Simulation summary

[r²SCAN molecular dynamics] Si(100)-(2×1):Br with one Br per dimer Si atom, one impact of a neutral 25 eV Ne atom, normal-incidence trajectory, lateral offset 0.93 Å from Br (2.1 Å above top) and 0.70 Å from Si (at top), T = 0 K, depths from the top host atom (positive into the slab) (remark: one trajectory, not a mean): change in potential energy ΔU at t = 0.8 fs = 0.01 eV, change in potential energy ΔU at t = 5 fs = 0.09 eV, change in potential energy ΔU at t = 9.3 fs = 1.02 eV, change in potential energy ΔU at t = 13.7 fs = 6.72 eV, change in potential energy ΔU at t = 16.9 fs = 12.54 eV, change in potential energy ΔU at t = 19.5 fs = 11.29 eV
[r²SCAN molecular dynamics] hydroxylated m-HfO2(-111) slab, 2.3 OH nm⁻² terminal and 2.3 OH nm⁻² bridging, after exchanging 4.6 OH per nm² for F, one impact of a neutral 50 eV Ar atom, polar angle 0°, aim 0.1 Å from highest Hf, trajectory clearing F at 0.6 Å above the top by 1.88 Å and Hf at 0.4 Å below the top by 0.10 Å, T_slab = 0 K, depth origin at the host's highest atom, positive downward (remark: the pseudopotentials make the closest collision's repulsion too high; one trajectory, not a mean): change in potential energy ΔU at t = 26.8 fs = 13.37 eV, change in potential energy ΔU at t = 33.7 fs = 3.36 eV, change in potential energy ΔU at t = 40.1 fs = 5.44 eV, change in potential energy ΔU at t = 46.4 fs = 6.92 eV, change in potential energy ΔU at t = 86.7 fs = 17.76 eV, change in potential energy ΔU at t = 422.5 fs = 12.09 eV